Simulation summary

[HSE06] CuCoVO5H (space group P212121): theoretical electronic band gap = 2.57 eV
[r²SCAN+rVV10] BiRbCs2 (space group P63/mmc): density = 4.31 g/cm^3, signed distance to the hull of all other phases (positive above) = 15 meV atom⁻¹, cohesive energy (E_coh) = 1.75 eV atom⁻¹
[PBEsol] AlCa2LiSi2 (space group Ibam): modulus of elasticity in shear = 38 GPa, elastic modulus = 92 GPa
[r²SCAN+rVV10] AlSi8C8N (space group P3m1): atomic volume = 10.3 Å^3/atom
[r2SCAN] Sc3Gd5O12 (space group P-1) (remark: the magnetic order is undecided): largest atomic magnetic moment = 6.85 Bohr magnetons, μ_0M_s = 0.31 T, energy of the lowest non-ferromagnetic order relative to the ferromagnetic state = -2 meV per magnetic atom
[r²SCAN+rVV10] NiAs-type ScTe (space group P63/mmc): width of the photon-energy interval showing hyperbolic behaviour = 0.00 eV, C* value in CIELAB colour space = 7, CIELAB lightness = 55, CIE a* = 7, CIE 1976 colour parameter b* = -3, smallest principal plasma frequency ħω_p = 2.76 eV
[r2SCAN] MoRe3B4 (space group P3m1): E_f = -0.30 eV atom⁻¹
[HSE06] GaInZnGeAs4 (space group I-4): theoretical direct band gap = 0.86 eV, density = 5.36 g/cm^3, signed distance to the hull of all other phases (positive above) = 8 meV atom⁻¹
[HSE06] In2AlSb3 (space group I-4m2): theoretical electronic band gap = 0.94 eV
[r2SCAN] YTe2 (space group C2/m): atomic volume = 35.4 Å^3/atom
[phonons at Γ and the response to a field (r²SCAN)] Sc5Pt2Au3Sn3Bi2 (space group Imm2), temperature: 300, bands: hse06, carriers: holes, doping: 19: low-frequency dielectric constant used as input to AMSET = 22.8, effective polar phonon energy = 22 meV
[Boltzmann equation in PET-MAD, on a structure that the potential relaxed and DFT didn't] La2Se3O9 (space group P-1), temperature: 300: κ_C/(κ_P + κ_C) at room temperature (phonon BTE, ML potential) = 32.33 %, 4-phonon scattering normalised by total scattering for heat-transporting modes at room temperature (phonon Boltzmann equation, MLFF) = 16.1 %, mean free path above which phonons carry half of the heat at room temperature (Boltzmann transport, machine-learned potential) = 11.1 nm, lattice thermal conductivity along the a axis at room temperature from the Boltzmann transport equation with a machine learning interatomic potential = 1.00 W/m-K, MLIP-based phonon thermal conductivity in the b direction at room temperature from Boltzmann transport theory = 1.04 W/m-K, lattice thermal conductivity along the c axis at room temperature (BTE, MLIP) = 1.16 W/m-K